Crystal; Space group; System; Theory; Remark; Result; experiment
ZrIr₄Hg; F4̄3m; -; DFT-PBE; doubtful: it includes the strain energy of another functional's geometry; E_f -0.14 eV atom⁻¹; -
hexagonal potassium carbonate; -; -; DFT-PBE; -; "a-axis length 5.787 angstrom; c lattice constant 7.135 angstrom; density 2.218 g/cc; avg. NN distance rNN 1.807 angstrom; shortest K–X distance (X in the first shell) 2.707 angstrom; maximum first-shell K–neighbour separation r_max 2.917 angstrom"; "a = 5.66 Å (α, 773 K); K2CO3 (monoclinic, P21/c): density = 2.428 g/cm³ (292 K)"
ordered Y₂Hf₀.₅Zr₀.₅O₅; Amm2; -; DFT-PBE; -; maximum first-shell Y–neighbour separation r_max 2.452 angstrom; -
La₅AgPb₃; P6₃/mcm; (101̄0) biaxial strain, ε∥ = +2.4%, ε⊥ = 0; DFT-PBE; doubtful; DOS near EF (about ±0.4 eV) 1.026 states/eV per atom; -
ordered Ga₀.₅Al₀.₅As₀.₂₅Sb₀.₇₅; R3m; -1.5% [0001] uniaxial strain; DFT-r2SCAN; -; wavenumber of the lowest-lying optical phonon at the Brillouin zone centre (negative if imaginary) 39.71 cm^-1; -
rock-salt NaCl; Fm-3m; -; DFT-PBE; -; ε(0) 6.2; static permittivity = 5.89
PdNiB; Pmn2₁; -; DFT-PBE; -; E_f -0.16 eV atom⁻¹; -
Ca₃ZnO₄; Pm3̄m; -; DFT-PBEsol; -; "density 4.077 g/cc; avg. NN distance rNN 2.334 angstrom; a-axis length 4.667 angstrom; mean distance between the calcium site and the 6 closest atoms 2.334 angstrom"; -
Ta₄Al₃Ru; Im3̄m; -; DFT-r2SCAN; -; DOS near EF (about ±0.2 eV) 0.868 states/eV per atom; -
HfSiC₂; Cm; shear strain of +6.75% between the [010] and [100] directions; DFT-PBEsol; doubtful: the k-points may have missed a band edge, or a crossing of bands; average electron effective mass 0.56 m_0; -
titanium monosilicide; Fm3̄m; -; DFT-PBE; -; "DOS near EF (about ±0.2 eV) 0.294 states/eV per atom; avg. Fermi velocity vF 3.491 10⁵ m/s"; -
HfTi₂C₃; C2/m; -; DFT-PBE; -; "density 7.770 g/cc; avg. NN distance rNN 2.200 angstrom; a-axis length 5.459 angstrom; b lattice parameter 9.456 angstrom; c lattice constant 5.450 angstrom; conventional-cell β 109.5 degrees"; -
WNbVSi₆; P2; -0.8% [001] uniaxial strain; DFT-PBE; -; "DOS near EF (about ±0.2 eV) 0.384 states/eV per atom; strain energy 1.032 meV atom⁻¹; σ (uniaxial, tension positive) -2.792 GPa"; -
LuAlZrO5; Amm2; at 6 GPa; DFT-r2SCAN; -; calculated band-gap energy 4.02 eV; -
VW₂NbS₈; P3m1; biaxial ε∥ = +1.5%, (0001) plane; vdW-DF2; -; maximum spin magnetic moment on a single atom 0.868 Bohr magnetons; -
Sr3CoFe2O6; P4/mmm; -; SevenNet-l3i5 (machine-learned potential); -; B0 94 GPa; -
PbHgSeTe; P3m1; -; DFT-PBE; -; calculated band-gap energy 0.20 eV; -
Nb₂GeS; Imm2; -; revTPSS; -; avg. Fermi velocity vF 3.415 10⁵ m/s; -
orthorhombic antiperovskite Ca₃NAs; -; biaxial ε∥ = +1.5%, (010) plane; DFT-PBEsol; -; calculated band-gap energy 0.88 eV; -
Al₂TaCo₃; Cm; -; DFT-r2SCAN; -; calculated band-gap energy 0.00 eV; -
MnFe₂Pd₄Co₅; Pmm2; -; DFT-PBEsol; -; "density 10.03 g/cc; avg. NN distance rNN 2.512 angstrom; a-axis length 3.699 angstrom; b lattice parameter 3.707 angstrom; c lattice constant 10.71 angstrom; mean distance between the cobalt site and the 12 closest atoms 2.554 angstrom"; -
Pb₃Hf₃N₈; Imm2; -; DFT-PBE; doubtful; E_f -0.18 eV atom⁻¹; -
ordered Ge₀.₉Si₀.₁; I4̄m2; shear strain of +1.12% between the [001] and [110] directions; PET-OMAD-S (machine-learned potential); -; "strain energy 0.460 meV atom⁻¹; τ_shear 0.577 GPa"; -
cubic yttrium oxide; -; -; DFT (LDA); -; calculated minimum direct energy gap 3.967 eV; band gap = 5.6 eV (cubic)